DFT results

With vdW-DF-cx, we obtain for triclinic AgMgCa2Sr2 (space group P-1, #2) (remark: doubtful: it includes the strain energy of another functional's geometry) a heat of formation of -0.10 eV/atom. Calculations on MgZn3Se3Te (space group R3m) with hybrid DFT (HSE06) yield a heat of formation of -0.92 eV/atom.